Computed values

crystal & space group & method & polycrystalline longitudinal sound velocity [km s⁻¹] & aggregate shear-wave velocity V$_{S}$ [km s⁻¹] & Debye temperature (elastic) [K] \\
\hline
Ba$_{2}$RuCoO$_{6}$ & Fm$\bar{3}$m & MACE-MPA-0 (machine-learned potential) & 5.075 & 2.401 & 337.7 \\